Relaxed structures from a DFT study of Ru substituting for Ni at the coincidence interface of NiAl(110) with Ta-terminated WC-type TaN(0001)

They can include metastable forms and reference structures, such as a clean host or a free molecule. Learned potentials proposed many of the starting structures, and made any amorphous part.

A periodic cell (Al78N60Ni77RuTa80), relaxed in r2SCAN with the first 66 atoms held:
296
Lattice="-8.5906 8.0993 0 -5.7271 -12.149 0 -0.0582 0.4346 23.472" pbc="T T T"
Ni -6.718 -8.091 0.208
Ni -8.602 -3.862 0.227
Ni -9.191 -7.837 0.317
Ni -6.102 -4.305 0.259
Ni -3.56 -4.176 0.258
Ni -12.082 -3.805 0.308
Ni -11.728 -0.152 0.332
Ni -0.564 -0.095 0.284
Ni -8.913 0.208 0.302
Ni -9.167 4.173 0.252
Ni -5.968 4.305 0.345
Al -4.942 -9.923 0.364
Al -4.818 -6.424 0.356
Al -10.448 -5.653 0.384
Al -2.179 -2.166 0.442
Al -10.343 -2.115 0.378
Al -7.555 -1.764 0.414
Al -1.997 1.885 0.4
Al -10.459 2.085 0.374
Al -7.443 2.376 0.408
Al -7.668 6.096 0.378
Al -4.993 -2.033 0.492
Ni -3.462 -0.178 0.512
Ni -6.156 0.343 0.475
Al -4.598 2.141 0.517
Al -7.687 -6.005 0.758
N -4.347 -6.405 20.047
N -5.057 -9.253 20.054
N -7.192 -7.238 20.104
N -9.377 -5.212 20.108
N -6.496 -4.389 20.088
N -3.619 -3.574 20.053
N -11.529 -3.186 20.069
N -8.662 -2.391 20.101
N -5.774 -1.571 20.094
N -2.891 -0.736 20.09
N -10.801 -0.348 20.075
N -7.946 0.446 20.101
N -5.075 1.257 20.11
N -2.199 2.089 20.079
N -10.095 2.502 20.054
N -7.24 3.281 20.074
N -4.354 4.089 20.077
N -9.35 5.323 20.077
N -6.504 6.116 20.08
N -8.64 8.171 20.066
Ta -6.258 -10.439 21.516
Ta -8.389 -8.433 21.543
Ta -5.473 -7.631 21.539
Ta -10.57 -6.49 21.504
Ta -4.807 -4.744 21.475
Ta -12.706 -4.4 21.525
Ta -6.971 -2.798 21.55
Ta -4.045 -1.955 21.532
Ta -12.017 -1.556 21.528
Ta -1.183 -1.141 21.531
Ta -9.159 -0.771 21.541
Ta -11.3 1.288 21.519
Ta -8.502 2.066 21.524
Ta -5.632 2.887 21.543
Ta -10.563 4.123 21.522
Ta -7.689 4.861 21.549
Ta -7.681 -5.612 21.599
Ta -9.924 -3.611 21.555
Ta -6.274 0.002 21.598
Ta -3.388 0.92 21.597
Ni -3.378 -6.098 2.349
Ni -11.924 -1.968 2.338
Ni -6.306 -10.107 2.406
Al -4.813 -8.114 2.392
Ni -11.887 -5.933 2.373
Al -13.409 -3.984 2.353
Al -4.81 -4.048 2.413
Al -1.969 -4.037 2.375
Al -10.442 -3.918 2.407
Ni -8.963 -1.917 2.425
Al -1.961 -0.007 2.429
Al -10.434 0.058 2.373
Ni -9.02 2.127 2.377
Al -7.608 4.184 2.376
Al -4.761 4.158 2.449
Ni -9.128 6.119 2.379
Al -7.699 -8.067 2.466
Ni -6.163 -6.069 2.535
Al -7.591 -3.962 2.475
Ni -3.463 -2.01 2.507
Ni -6.227 -1.927 2.543
Al -7.606 0.137 2.451
Al -4.806 0.073 2.521
Ni -6.152 2.147 2.492
Ni -3.34 2.055 2.52
Ni -9.134 -5.986 2.577
Ni -3.366 -3.957 4.428
Ni -11.948 -3.944 4.377
Al -13.374 -1.951 4.383
Al -10.48 -1.954 4.412
Al -1.926 -1.962 4.447
Ni -11.906 0.053 4.386
Ni -0.495 0.055 4.41
Al -10.497 2.1 4.398
Ni -9.069 4.135 4.376
Ni -6.197 4.117 4.445
Al -7.637 6.153 4.395
Al -7.653 -10.056 4.48
Ni -9.104 -8.012 4.497
Ni -6.223 -8.026 4.45
Al -10.546 -5.982 4.513
Al -7.646 -6.006 4.514
Al -4.744 -6.02 4.462
Ni -9.061 -4.003 4.502
Ni -6.21 -4.009 4.494
Al -7.646 -1.957 4.523
Al -4.814 -1.948 4.539
Ni -9.052 0.083 4.459
Ni -6.229 0.091 4.54
Ni -3.369 0.066 4.521
Al -7.641 2.118 4.47
Al -4.782 2.1 4.531
Ni -6.192 -10.022 6.421
Al -4.752 -8.005 6.424
Ni -3.333 -5.953 6.443
Al -13.383 -3.959 6.397
Ni -11.937 -1.947 6.41
Al -10.511 0.082 6.439
Al -10.483 4.138 6.432
Al -7.616 4.116 6.439
Ni -9.044 6.15 6.442
Al -7.626 -7.999 6.481
Ni -11.985 -5.964 6.494
Ni -6.187 -5.988 6.508
Al -10.529 -3.974 6.471
Al -7.648 -3.961 6.548
Al -4.803 -3.945 6.474
Ni -9.099 -1.957 6.509
Ni -3.33 -1.944 6.504
Al -7.668 0.07 6.545
Al -1.91 0.09 6.456
Ni -9.085 2.107 6.472
Ni -3.343 2.132 6.529
Al -4.814 4.133 6.526
Ni -9.091 -5.979 6.563
Ni -6.239 -1.926 6.582
Al -4.776 0.081 6.562
Ni -6.222 2.068 6.554
Ni -12.044 -3.989 8.425
Ni -3.388 -3.92 8.395
Al -13.382 -1.919 8.432
Ni -11.937 0.064 8.434
Ni -0.482 0.116 8.4
Ni -8.985 4.094 8.4
Al -7.584 -9.998 8.52
Ni -6.147 -7.944 8.472
Al -4.745 -5.934 8.504
Al -10.55 -2.001 8.498
Al -1.836 -1.916 8.485
Ni -9.173 0.036 8.531
Ni -3.238 0.091 8.534
Al -10.546 2.091 8.472
Al -7.662 6.109 8.535
Ru -9.034 -7.966 8.575
Al -10.606 -6.018 8.562
Al -7.595 -5.899 8.582
Ni -9.146 -3.983 8.56
Ni -6.17 -3.895 8.593
Al -7.699 -1.95 8.592
Al -4.736 -1.878 8.559
Ni -6.229 0.07 8.618
Al -7.693 2.026 8.559
Al -4.727 2.065 8.599
Ni -6.236 4.031 8.59
Al -10.494 4.154 10.193
Al -13.581 -3.993 10.441
Ni -12.025 -2.162 10.427
Ni -6.124 -9.742 10.504
Al -4.588 -7.92 10.469
Al -10.789 -4.167 10.497
Al -10.593 -0.109 10.549
Al -1.837 0.273 10.549
Al -7.43 -7.703 10.575
Ni -5.946 -5.77 10.627
Ni -3.437 -5.751 10.607
Al -7.695 -4.018 10.581
Al -4.703 -3.6 10.578
Ni -6.376 -1.772 10.647
Al -4.637 -0.08 10.583
Al -7.83 0.205 10.591
Ni -6.035 1.876 10.636
Al -7.678 3.73 10.597
Al -4.778 4.112 10.606
Ni -9.22 -5.952 10.692
Ni -9.175 -2.101 10.662
Ni -2.893 -1.831 10.714
Ni -9.579 2.05 10.741
Ni -3.172 2.254 10.677
Ni -8.963 5.891 10.706
Ni -6.445 5.982 10.711
Ta -6.284 -10.525 12.836
Ta -11.986 -1.51 12.823
Ta -10.555 4.107 12.825
Ta -8.499 -8.46 12.915
Ta -5.637 -7.648 12.894
Ta -10.558 -6.409 12.908
Ta -7.683 -5.673 12.884
Ta -4.841 -4.871 12.924
Ta -12.637 -4.393 12.887
Ta -9.769 -3.575 12.89
Ta -6.973 -2.781 12.903
Ta -4.187 -1.992 12.876
Ta -1.246 -1.184 12.886
Ta -9.117 -0.723 12.909
Ta -6.279 0.061 12.902
Ta -3.428 0.853 12.893
Ta -11.256 1.282 12.874
Ta -8.332 2.087 12.886
Ta -5.57 2.906 12.919
Ta -7.67 4.969 12.954
N -5.077 -9.274 14.322
N -3.649 -3.593 14.322
N -11.481 -3.167 14.33
N -2.932 -0.771 14.333
N -10.79 -0.343 14.34
N -2.222 2.067 14.339
N -10.056 2.479 14.319
N -9.359 5.328 14.342
N -8.64 8.147 14.333
N -7.24 -7.249 14.366
N -4.355 -6.442 14.352
N -9.346 -5.209 14.354
N -6.503 -4.416 14.352
N -8.639 -2.362 14.357
N -5.798 -1.569 14.361
N -7.916 0.462 14.371
N -5.07 1.27 14.36
N -7.209 3.312 14.384
N -4.365 4.118 14.381
N -6.482 6.143 14.371
Ta -11.987 -1.563 15.747
Ta -10.556 4.105 15.742
Ta -6.261 -10.478 15.752
Ta -8.413 -8.455 15.783
Ta -5.548 -7.649 15.764
Ta -10.553 -6.417 15.788
Ta -7.694 -5.616 15.781
Ta -4.83 -4.809 15.769
Ta -12.699 -4.388 15.764
Ta -9.836 -3.582 15.772
Ta -6.977 -2.782 15.782
Ta -4.115 -1.973 15.766
Ta -1.253 -1.158 15.763
Ta -9.122 -0.75 15.778
Ta -6.261 0.055 15.786
Ta -3.399 0.86 15.775
Ta -11.271 1.271 15.757
Ta -8.408 2.086 15.776
Ta -5.546 2.892 15.791
Ta -7.693 4.921 15.789
N -5.066 -9.261 17.198
N -7.217 -7.234 17.222
N -4.352 -6.428 17.201
N -9.358 -5.208 17.226
N -6.505 -4.403 17.22
N -3.631 -3.585 17.2
N -11.508 -3.181 17.207
N -8.646 -2.375 17.223
N -5.783 -1.566 17.223
N -2.919 -0.752 17.214
N -10.795 -0.35 17.206
N -7.93 0.458 17.225
N -5.066 1.265 17.23
N -2.204 2.076 17.214
N -10.08 2.489 17.199
N -7.216 3.292 17.226
N -4.353 4.099 17.227
N -9.366 5.322 17.207
N -6.498 6.134 17.219
N -8.645 8.158 17.202
Ta -6.259 -10.467 18.643
Ta -5.544 -7.632 18.648
Ta -4.829 -4.797 18.638
Ta -12.704 -4.398 18.648
Ta -11.988 -1.561 18.644
Ta -11.273 1.276 18.641
Ta -10.555 4.114 18.637
Ta -8.407 -8.449 18.665
Ta -10.556 -6.428 18.661
Ta -7.693 -5.614 18.683
Ta -9.842 -3.592 18.665
Ta -6.981 -2.779 18.669
Ta -4.109 -1.959 18.657
Ta -1.246 -1.151 18.653
Ta -9.127 -0.759 18.663
Ta -6.261 0.05 18.68
Ta -3.396 0.867 18.674
Ta -8.413 2.075 18.657
Ta -5.548 2.88 18.671
Ta -7.695 4.915 18.66

A periodic cell (Al78N60Ni77RuTa80), relaxed in r2SCAN with the first 66 atoms held:
296
Lattice="-8.5906 8.0993 0 -5.7271 -12.149 0 -0.0582 0.4346 23.472" pbc="T T T"
Ni -6.718 -8.091 0.208
Ni -8.602 -3.862 0.227
Ni -9.191 -7.837 0.317
Ni -6.102 -4.305 0.259
Ni -3.56 -4.176 0.258
Ni -12.082 -3.805 0.308
Ni -11.728 -0.152 0.332
Ni -0.564 -0.095 0.284
Ni -8.913 0.208 0.302
Ni -9.167 4.173 0.252
Ni -5.968 4.305 0.345
Al -4.942 -9.923 0.364
Al -4.818 -6.424 0.356
Al -10.448 -5.653 0.384
Al -2.179 -2.166 0.442
Al -10.343 -2.115 0.378
Al -7.555 -1.764 0.414
Al -1.997 1.885 0.4
Al -10.459 2.085 0.374
Al -7.443 2.376 0.408
Al -7.668 6.096 0.378
Al -4.993 -2.033 0.492
Ni -3.462 -0.178 0.512
Ni -6.156 0.343 0.475
Al -4.598 2.141 0.517
Al -7.687 -6.005 0.758
N -4.347 -6.405 20.047
N -5.057 -9.253 20.054
N -7.192 -7.238 20.104
N -9.377 -5.212 20.108
N -6.496 -4.389 20.088
N -3.619 -3.574 20.053
N -11.529 -3.186 20.069
N -8.662 -2.391 20.101
N -5.774 -1.571 20.094
N -2.891 -0.736 20.09
N -10.801 -0.348 20.075
N -7.946 0.446 20.101
N -5.075 1.257 20.11
N -2.199 2.089 20.079
N -10.095 2.502 20.054
N -7.24 3.281 20.074
N -4.354 4.089 20.077
N -9.35 5.323 20.077
N -6.504 6.116 20.08
N -8.64 8.171 20.066
Ta -6.258 -10.439 21.516
Ta -8.389 -8.433 21.543
Ta -5.473 -7.631 21.539
Ta -10.57 -6.49 21.504
Ta -4.807 -4.744 21.475
Ta -12.706 -4.4 21.525
Ta -6.971 -2.798 21.55
Ta -4.045 -1.955 21.532
Ta -12.017 -1.556 21.528
Ta -1.183 -1.141 21.531
Ta -9.159 -0.771 21.541
Ta -11.3 1.288 21.519
Ta -8.502 2.066 21.524
Ta -5.632 2.887 21.543
Ta -10.563 4.123 21.522
Ta -7.689 4.861 21.549
Ta -7.681 -5.612 21.599
Ta -9.924 -3.611 21.555
Ta -6.274 0.002 21.598
Ta -3.388 0.92 21.597
Ni -3.373 -6.108 2.345
Ni -11.926 -1.974 2.338
Ni -6.306 -10.114 2.408
Al -4.816 -8.12 2.39
Ni -11.886 -5.941 2.374
Al -4.805 -4.055 2.411
Al -13.409 -3.993 2.356
Al -1.967 -4.042 2.374
Al -10.445 -3.925 2.393
Ni -8.961 -1.93 2.424
Al -1.956 -0.015 2.43
Al -10.428 0.051 2.372
Ni -9.015 2.127 2.37
Al -7.603 4.178 2.378
Ni -9.124 6.11 2.381
Al -7.704 -8.075 2.475
Ni -6.163 -6.076 2.532
Al -7.581 -3.97 2.462
Ni -3.458 -2.011 2.512
Ni -6.225 -1.933 2.542
Al -7.605 0.13 2.453
Al -4.807 0.067 2.519
Ni -3.339 2.04 2.524
Ni -6.152 2.142 2.496
Al -4.756 4.146 2.46
Ni -9.136 -5.993 2.576
Ni -11.935 -3.963 4.373
Ni -3.363 -3.975 4.426
Al -13.373 -1.973 4.385
Al -10.48 -1.968 4.405
Ni -11.904 0.036 4.378
Ni -0.492 0.039 4.418
Al -10.492 2.083 4.394
Ni -9.066 4.116 4.377
Al -7.635 6.137 4.402
Al -7.649 -10.072 4.489
Ni -9.1 -8.014 4.539
Ni -6.214 -8.047 4.451
Al -10.544 -6.007 4.511
Al -7.645 -6.029 4.513
Al -4.741 -6.037 4.455
Ni -9.059 -4.004 4.455
Ni -6.214 -4.03 4.485
Al -7.64 -1.971 4.52
Al -4.814 -1.969 4.537
Al -1.92 -1.98 4.45
Ni -3.366 0.037 4.514
Ni -9.051 0.054 4.467
Ni -6.223 0.076 4.54
Al -7.642 2.097 4.473
Al -4.776 2.086 4.534
Ni -6.203 4.098 4.458
Ni -6.179 -10.045 6.438
Al -4.735 -8.037 6.417
Ni -3.332 -5.979 6.434
Al -13.365 -3.992 6.405
Al -10.53 -4.014 6.444
Ni -11.928 -1.973 6.402
Al -10.503 0.058 6.434
Al -10.494 4.119 6.432
Ni -9.042 6.125 6.448
Al -7.627 -8.04 6.51
Ni -11.974 -6.021 6.499
Ni -6.178 -6.039 6.499
Al -7.641 -4.007 6.517
Al -4.809 -3.973 6.462
Ni -9.093 -1.997 6.508
Ni -3.335 -1.96 6.503
Al -7.669 0.049 6.544
Al -1.9 0.067 6.463
Ni -9.09 2.088 6.473
Ni -3.337 2.091 6.529
Al -7.624 4.087 6.452
Ni -9.095 -6.052 6.561
Ni -6.237 -1.947 6.575
Al -4.776 0.06 6.563
Ni -6.218 2.047 6.56
Al -4.805 4.085 6.557
Ni -12 -4.047 8.441
Ni -3.423 -3.938 8.389
Al -13.32 -1.963 8.445
Ni -11.906 0.053 8.425
Ni -0.45 0.099 8.408
Ni -9.021 4.074 8.405
Al -7.577 -10.006 8.516
Ni -6.095 -8.002 8.456
Al -4.747 -5.968 8.499
Al -10.546 -2.006 8.507
Al -1.847 -1.93 8.484
Ni -9.178 0.042 8.532
Ni -3.237 0.096 8.534
Al -10.559 2.08 8.473
Al -7.663 6.071 8.537
Ni -9.031 -8.039 8.575
Al -10.586 -6.126 8.57
Al -7.578 -6.007 8.566
Ru -9.139 -4.05 8.561
Ni -6.199 -3.93 8.567
Al -7.692 -1.951 8.602
Al -4.745 -1.888 8.565
Ni -6.244 0.059 8.617
Al -7.702 2.014 8.552
Al -4.724 2.062 8.587
Ni -6.264 3.998 8.616
Al -10.551 4.124 10.192
Al -13.571 -4.064 10.444
Ni -6.07 -9.837 10.456
Al -4.579 -7.987 10.463
Al -7.405 -7.845 10.535
Al -10.769 -4.343 10.549
Ni -11.942 -2.29 10.51
Al -1.834 0.247 10.542
Ni -6.005 -5.854 10.604
Ni -3.493 -5.785 10.63
Al -7.648 -4.012 10.594
Al -4.749 -3.627 10.568
Al -10.593 -0.143 10.556
Al -4.639 -0.07 10.579
Al -7.836 0.209 10.595
Ni -6.032 1.891 10.62
Al -7.727 3.699 10.604
Al -4.737 4.116 10.585
Ni -9.033 -6.018 10.675
Ni -9.169 -2.118 10.68
Ni -6.364 -1.754 10.662
Ni -2.926 -1.847 10.698
Ni -3.189 2.228 10.652
Ni -9.016 5.853 10.694
Ni -6.508 5.892 10.726
Ni -9.619 2.031 10.759
Ta -6.291 -10.52 12.827
Ta -11.996 -1.498 12.84
Ta -10.553 4.107 12.825
Ta -8.506 -8.444 12.901
Ta -5.625 -7.641 12.892
Ta -10.555 -6.402 12.895
Ta -7.679 -5.661 12.892
Ta -4.849 -4.869 12.925
Ta -12.638 -4.388 12.89
Ta -9.776 -3.55 12.895
Ta -6.977 -2.774 12.912
Ta -4.191 -1.989 12.871
Ta -1.246 -1.182 12.881
Ta -9.12 -0.717 12.911
Ta -6.277 0.067 12.902
Ta -3.425 0.86 12.892
Ta -11.256 1.283 12.878
Ta -8.334 2.086 12.891
Ta -5.575 2.913 12.908
Ta -7.674 4.969 12.954
N -5.081 -9.269 14.325
N -3.652 -3.591 14.32
N -11.484 -3.16 14.332
N -2.935 -0.766 14.33
N -10.792 -0.34 14.348
N -2.226 2.074 14.334
N -10.058 2.481 14.322
N -9.362 5.33 14.341
N -8.642 8.152 14.328
N -7.239 -7.245 14.365
N -4.356 -6.439 14.353
N -9.347 -5.2 14.35
N -6.505 -4.409 14.358
N -8.641 -2.356 14.364
N -5.797 -1.563 14.362
N -7.916 0.466 14.375
N -5.07 1.277 14.357
N -7.21 3.315 14.383
N -4.367 4.126 14.373
N -6.481 6.145 14.366
Ta -6.264 -10.475 15.749
Ta -10.557 4.108 15.742
Ta -8.414 -8.451 15.778
Ta -5.551 -7.645 15.765
Ta -10.554 -6.412 15.783
Ta -7.696 -5.612 15.783
Ta -4.83 -4.805 15.77
Ta -12.701 -4.385 15.763
Ta -9.837 -3.579 15.774
Ta -6.977 -2.778 15.786
Ta -4.115 -1.969 15.764
Ta -11.989 -1.559 15.752
Ta -1.254 -1.155 15.761
Ta -9.123 -0.746 15.782
Ta -6.26 0.06 15.786
Ta -3.401 0.864 15.773
Ta -11.272 1.274 15.761
Ta -8.408 2.089 15.777
Ta -5.547 2.897 15.787
Ta -7.694 4.925 15.788
N -5.069 -9.259 17.199
N -7.218 -7.232 17.221
N -4.353 -6.426 17.202
N -9.359 -5.206 17.225
N -6.506 -4.401 17.222
N -3.632 -3.583 17.2
N -11.509 -3.179 17.208
N -8.647 -2.372 17.225
N -5.782 -1.563 17.224
N -2.92 -0.749 17.213
N -10.796 -0.347 17.209
N -7.929 0.46 17.226
N -5.066 1.268 17.229
N -2.205 2.079 17.212
N -10.08 2.492 17.2
N -7.216 3.295 17.226
N -4.354 4.102 17.224
N -9.367 5.325 17.206
N -6.499 6.137 17.218
N -8.646 8.16 17.2
Ta -6.26 -10.466 18.642
Ta -5.545 -7.631 18.648
Ta -4.83 -4.796 18.638
Ta -12.705 -4.397 18.648
Ta -11.989 -1.56 18.645
Ta -11.274 1.277 18.642
Ta -10.555 4.116 18.637
Ta -8.408 -8.447 18.663
Ta -10.557 -6.427 18.659
Ta -7.693 -5.613 18.683
Ta -9.843 -3.591 18.666
Ta -6.981 -2.777 18.67
Ta -4.109 -1.957 18.657
Ta -1.247 -1.149 18.652
Ta -9.127 -0.758 18.665
Ta -6.26 0.052 18.68
Ta -3.396 0.869 18.673
Ta -8.413 2.077 18.657
Ta -5.548 2.881 18.67
Ta -7.695 4.917 18.659

A periodic cell (Al78N60Ni77RuTa80), relaxed in r2SCAN with the first 66 atoms held:
296
Lattice="-8.5906 8.0993 0 -5.7271 -12.149 0 -0.0582 0.4346 23.472" pbc="T T T"
Ni -6.718 -8.091 0.208
Ni -8.602 -3.862 0.227
Ni -9.191 -7.837 0.317
Ni -6.102 -4.305 0.259
Ni -3.56 -4.176 0.258
Ni -12.082 -3.805 0.308
Ni -11.728 -0.152 0.332
Ni -0.564 -0.095 0.284
Ni -8.913 0.208 0.302
Ni -9.167 4.173 0.252
Ni -5.968 4.305 0.345
Al -4.942 -9.923 0.364
Al -4.818 -6.424 0.356
Al -10.448 -5.653 0.384
Al -2.179 -2.166 0.442
Al -10.343 -2.115 0.378
Al -7.555 -1.764 0.414
Al -1.997 1.885 0.4
Al -10.459 2.085 0.374
Al -7.443 2.376 0.408
Al -7.668 6.096 0.378
Al -4.993 -2.033 0.492
Ni -3.462 -0.178 0.512
Ni -6.156 0.343 0.475
Al -4.598 2.141 0.517
Al -7.687 -6.005 0.758
N -4.347 -6.405 20.047
N -5.057 -9.253 20.054
N -7.192 -7.238 20.104
N -9.377 -5.212 20.108
N -6.496 -4.389 20.088
N -3.619 -3.574 20.053
N -11.529 -3.186 20.069
N -8.662 -2.391 20.101
N -5.774 -1.571 20.094
N -2.891 -0.736 20.09
N -10.801 -0.348 20.075
N -7.946 0.446 20.101
N -5.075 1.257 20.11
N -2.199 2.089 20.079
N -10.095 2.502 20.054
N -7.24 3.281 20.074
N -4.354 4.089 20.077
N -9.35 5.323 20.077
N -6.504 6.116 20.08
N -8.64 8.171 20.066
Ta -6.258 -10.439 21.516
Ta -8.389 -8.433 21.543
Ta -5.473 -7.631 21.539
Ta -10.57 -6.49 21.504
Ta -4.807 -4.744 21.475
Ta -12.706 -4.4 21.525
Ta -6.971 -2.798 21.55
Ta -4.045 -1.955 21.532
Ta -12.017 -1.556 21.528
Ta -1.183 -1.141 21.531
Ta -9.159 -0.771 21.541
Ta -11.3 1.288 21.519
Ta -8.502 2.066 21.524
Ta -5.632 2.887 21.543
Ta -10.563 4.123 21.522
Ta -7.689 4.861 21.549
Ta -7.681 -5.612 21.599
Ta -9.924 -3.611 21.555
Ta -6.274 0.002 21.598
Ta -3.388 0.92 21.597
Ni -3.381 -6.109 2.338
Ni -11.927 -1.968 2.34
Ni -6.302 -10.107 2.406
Al -4.819 -8.113 2.394
Ni -11.88 -5.937 2.375
Al -13.406 -3.987 2.355
Al -4.806 -4.045 2.418
Al -1.974 -4.036 2.376
Al -10.443 -3.919 2.401
Ni -8.965 -1.923 2.426
Al -1.953 -0.007 2.424
Al -10.434 0.057 2.372
Al -7.608 0.139 2.448
Ni -9.024 2.13 2.375
Al -7.604 4.184 2.375
Ni -9.124 6.116 2.379
Al -7.698 -8.064 2.477
Ni -6.165 -6.065 2.537
Al -7.583 -3.961 2.468
Ni -3.459 -2.003 2.512
Ni -6.225 -1.922 2.541
Al -4.806 0.077 2.514
Ni -6.15 2.149 2.491
Ni -3.334 2.059 2.521
Al -4.752 4.157 2.457
Ni -9.129 -5.982 2.581
Ni -11.935 -3.948 4.376
Ni -3.365 -3.94 4.441
Al -13.372 -1.953 4.387
Al -1.918 -1.963 4.449
Al -10.483 -1.949 4.408
Ni -11.911 0.057 4.386
Ni -0.49 0.052 4.411
Al -10.503 2.105 4.394
Ni -9.066 4.132 4.371
Ni -6.198 4.116 4.447
Al -7.627 6.153 4.397
Al -7.641 -10.056 4.481
Ni -9.096 -8.028 4.534
Ni -6.216 -8.022 4.458
Al -10.533 -5.988 4.52
Al -7.649 -6.007 4.525
Al -4.746 -6.012 4.464
Ni -9.059 -3.983 4.478
Ni -6.216 -4.005 4.496
Al -7.646 -1.951 4.515
Al -4.815 -1.948 4.538
Ni -9.055 0.085 4.454
Ni -6.227 0.096 4.53
Ni -3.362 0.056 4.495
Al -7.643 2.119 4.463
Al -4.777 2.102 4.527
Ni -6.184 -10.004 6.435
Al -4.743 -8.001 6.429
Ni -3.329 -5.956 6.44
Al -13.37 -3.958 6.396
Ni -11.927 -1.945 6.41
Al -10.501 0.084 6.436
Al -1.888 0.092 6.439
Al -10.486 4.144 6.428
Al -7.615 4.12 6.44
Ni -9.026 6.147 6.437
Al -7.633 -7.996 6.516
Ni -11.963 -5.975 6.506
Ni -6.195 -5.996 6.522
Al -10.518 -3.981 6.47
Al -7.655 -3.973 6.547
Al -4.806 -3.948 6.475
Ni -9.097 -1.96 6.497
Ni -3.331 -1.927 6.519
Al -7.669 0.076 6.535
Al -4.798 0.088 6.531
Ni -9.088 2.115 6.464
Ni -6.23 2.088 6.537
Ni -3.329 2.124 6.518
Ni -9.09 -5.998 6.577
Ni -6.255 -1.936 6.565
Al -4.799 4.13 6.551
Ni -12.035 -3.986 8.421
Ni -3.383 -3.928 8.394
Al -13.355 -1.908 8.438
Ni -11.907 0.07 8.433
Ni -0.462 0.142 8.405
Ni -9.006 4.109 8.393
Al -7.573 -9.939 8.535
Ni -6.123 -7.94 8.478
Al -4.737 -5.936 8.501
Al -10.532 -2.002 8.494
Al -1.815 -1.914 8.493
Ni -9.152 0.042 8.526
Ru -3.272 0.122 8.547
Al -7.696 2.039 8.548
Al -10.539 2.096 8.472
Al -7.651 6.117 8.535
Ni -9.034 -7.966 8.58
Al -10.576 -6.046 8.57
Al -7.616 -5.929 8.584
Ni -9.142 -4.002 8.563
Ni -6.172 -3.906 8.593
Al -7.703 -1.957 8.586
Al -4.768 -1.899 8.556
Ni -6.228 0.076 8.606
Al -4.748 2.13 8.574
Ni -6.261 4.046 8.594
Al -10.498 4.168 10.198
Al -13.551 -3.992 10.436
Ni -11.984 -2.171 10.437
Ni -6.078 -9.737 10.509
Al -4.568 -7.916 10.469
Al -10.773 -4.188 10.496
Al -10.577 -0.107 10.546
Al -7.449 -7.744 10.553
Ni -5.97 -5.805 10.602
Ni -3.445 -5.743 10.608
Al -7.691 -4.023 10.58
Al -4.71 -3.603 10.582
Al -4.678 -0.103 10.612
Al -7.821 0.221 10.589
Al -1.798 0.291 10.569
Ni -6.027 1.902 10.621
Ni -3.194 2.236 10.64
Al -7.681 3.731 10.596
Al -4.741 4.12 10.585
Ni -9.193 -5.95 10.705
Ni -9.176 -2.107 10.667
Ni -6.412 -1.784 10.656
Ni -2.876 -1.804 10.726
Ni -9.588 2.058 10.75
Ni -8.94 5.897 10.713
Ni -6.421 5.961 10.703
Ta -6.282 -10.527 12.841
Ta -11.989 -1.507 12.825
Ta -10.558 4.115 12.823
Ta -8.502 -8.466 12.903
Ta -5.634 -7.649 12.892
Ta -10.556 -6.409 12.905
Ta -7.685 -5.673 12.884
Ta -4.851 -4.876 12.922
Ta -12.636 -4.397 12.887
Ta -9.775 -3.569 12.893
Ta -6.98 -2.783 12.909
Ta -4.193 -1.998 12.879
Ta -1.245 -1.185 12.892
Ta -9.117 -0.719 12.906
Ta -6.286 0.063 12.905
Ta -3.425 0.847 12.896
Ta -11.258 1.288 12.874
Ta -8.334 2.092 12.886
Ta -5.569 2.908 12.911
Ta -7.666 4.968 12.956
N -5.077 -9.273 14.322
N -3.653 -3.594 14.322
N -11.483 -3.166 14.331
N -2.933 -0.771 14.336
N -10.791 -0.342 14.339
N -2.223 2.064 14.339
N -10.058 2.481 14.318
N -9.36 5.328 14.345
N -8.64 8.146 14.335
N -7.24 -7.25 14.362
N -4.356 -6.442 14.352
N -9.347 -5.208 14.352
N -6.507 -4.416 14.355
N -8.64 -2.361 14.36
N -5.801 -1.569 14.364
N -7.919 0.465 14.372
N -5.07 1.27 14.358
N -7.208 3.313 14.384
N -4.365 4.118 14.377
N -6.481 6.142 14.372
Ta -11.987 -1.562 15.748
Ta -10.557 4.106 15.742
Ta -6.261 -10.478 15.753
Ta -8.413 -8.456 15.779
Ta -5.549 -7.649 15.763
Ta -10.553 -6.417 15.787
Ta -7.696 -5.617 15.781
Ta -4.831 -4.809 15.769
Ta -12.699 -4.388 15.764
Ta -9.837 -3.582 15.773
Ta -6.978 -2.782 15.784
Ta -4.117 -1.973 15.767
Ta -1.254 -1.158 15.765
Ta -9.123 -0.749 15.779
Ta -6.262 0.056 15.787
Ta -3.401 0.86 15.776
Ta -11.271 1.271 15.757
Ta -8.408 2.087 15.776
Ta -5.546 2.892 15.789
Ta -7.693 4.922 15.79
N -5.067 -9.261 17.199
N -7.218 -7.234 17.221
N -4.353 -6.428 17.201
N -9.358 -5.208 17.226
N -6.506 -4.403 17.221
N -3.632 -3.586 17.2
N -11.508 -3.18 17.207
N -8.647 -2.374 17.224
N -5.783 -1.565 17.224
N -2.92 -0.752 17.215
N -10.795 -0.349 17.206
N -7.93 0.458 17.225
N -5.067 1.265 17.23
N -2.204 2.077 17.214
N -10.081 2.49 17.199
N -7.216 3.292 17.226
N -4.353 4.099 17.226
N -9.367 5.322 17.208
N -6.498 6.135 17.219
N -8.645 8.158 17.203
Ta -6.259 -10.467 18.643
Ta -5.545 -7.632 18.648
Ta -4.83 -4.797 18.638
Ta -12.704 -4.398 18.649
Ta -11.989 -1.561 18.644
Ta -11.274 1.276 18.64
Ta -10.555 4.114 18.637
Ta -8.408 -8.449 18.664
Ta -10.557 -6.428 18.66
Ta -7.693 -5.614 18.682
Ta -9.843 -3.592 18.665
Ta -6.981 -2.779 18.67
Ta -4.11 -1.959 18.657
Ta -1.246 -1.151 18.654
Ta -9.128 -0.759 18.664
Ta -6.261 0.051 18.68
Ta -3.396 0.867 18.674
Ta -8.414 2.076 18.657
Ta -5.548 2.88 18.671
Ta -7.695 4.915 18.66
